harmonic transition-state theory on r2SCAN+rVV10//rev-vdW-DF2 predicts that the decomposition of adsorbed MoCl2 to adsorbed MoCl and adsorbed Cl on the silicon-terminated (10-11) face of hexagonal MoSi2 (remark: the same calculation in rev-vdW-DF2 missed its lab check on barriers; a bond is so stretched that an adsorbate may be little more than its pieces; the barrier may be too low, as DFT didn't follow the whole path; the barrier may be far too high, as the path may not begin at the reactant's lowest pose; the path may not begin at the reactant's pose) has a log10 of the forward rate constant in s⁻¹ (200 °C) of 6.3, a log10 of the forward rate constant in s⁻¹ (300 °C) of 7.4 and a log10 of the forward rate constant in s⁻¹ (400 °C) of 8.1.
harmonic transition-state theory on RPBE//rev-vdW-DF2 gives the reaction Rh(EtCp)* + O* → Rh(cyclo[C(CHCH3)CHCHCHCH])* + OH* on Rh(111) (remark: the barrier may be too low, as DFT didn't follow the whole path) a log10 of the forward rate constant in s⁻¹ (200 °C, per site at unit coverages) of 2.5, a log10 of the forward rate constant in s⁻¹ (300 °C, per site at unit coverages) of 4.3, a log10 of the forward rate constant in s⁻¹ (400 °C, per site at unit coverages) of 5.6 and a log10 of the backward rate constant in s⁻¹ (300 °C, per site at unit coverages) of 12.2.